At the rev-vdW-DF2 level, the band of the O-H stretch of weakly hydrogen-bonded OH bonded to Si (the lower in wavenumber of 2 such; one mode per cell) at the reacting site before the step O-SiMe3* + SiCl4 → O-SiCl3* + SiMe3Cl (earlier: SiMe3(NMe2) binds at O-H and loses NMe2 as HNMe2) on (101)-oriented alpha-cristobalite SiO₂ with 4.9 Q3 Si-OH surface sites per nm² (cell area 1.6 nm²) shows a ⟨d⟩ of the stretching bonds of 0.981 Å.